amorphous In-Ga oxide (In:Ga = 1:1), In atom (bonded to 6 O; 3.87 Å from the defect) at an O vacancy (charge +2; the missing O was bonded to 2 In and 1 Ga; nearest metals Ga at 2.5 Å, In at 2.5 Å, In at 2.6 Å, Ga at 2.7 Å and In at 3.4 Å)
functional: LAK on r2SCAN geometries
remark: such values missed their lab check, which had only other elements; a learned potential made the glass
quadrupole coupling C_Q of ¹¹⁵In: 93 MHz

amorphous In-Ga oxide (In:Ga = 3:1), In atom (bonded to 5 O at 2.06 to 2.24 Å), defect-free, quenched sample 2
functional: r2SCAN with semicore states
remark: such values missed their lab check, which had only other elements; a learned potential made the glass
quadrupole coupling C_Q of ¹¹⁵In: -159 MHz